| Compound | Space group | Theory | Remark | Heat of formation [eV atom⁻¹] | measured |
|---|---|---|---|---|---|
| CrFe4Pd intermetallic | F-43m | DFT-r2SCAN | - | 0.24 | - |
| C1 Ge8 Sn1 | R3m | DFT-HSE06 | - | 0.35 | - |
| potassium indium sulfide (KInS2) | I-4m2 | RPA@r²SCAN | - | -1.19 | - |
| calcium bismuth zirconium oxide (CaBi2ZrO6) | R3 | DFT (LDA) | doubtful: it includes the strain energy of another functional's geometry | -2.60 | - |
| Ca2AgSn intermetallic | P4/mmm | DFT-HSE06 | doubtful: it includes the strain energy of another functional's geometry | -0.46 | - |
| CuHg2AlSe2S2 | Fmm2 | PET-OMAD-S (machine-learned potential) | - | -0.44 | - |
| Al3 Ga1 O10 Si2 | Pnn2 | SevenNet-l3i5 (machine-learned potential) | - | -2.75 | - |
| V2O5 | Cc | DFT (LDA) | doubtful: it includes the strain energy of another functional's geometry | -2.54 | V2O5 (Pmmn): formation enthalpy = -373 kcal/mol (298 K) |
| YScZn2Ga2 intermetallic | P-3m1 | PET-OMAD-S (machine-learned potential) | - | -0.61 | - |
| potassium sodium gallium iodide (K2NaGaI4) | P2/m | r²SCAN+SOC | - | -1.39 | - |
| Na1 P1 Pd1 S4 | I4/mcm | DFT-PBEsol | - | -0.60 | - |
| HfTi2S5Se | P3m1 | r²SCAN+D3(BJ) | - | -1.63 | - |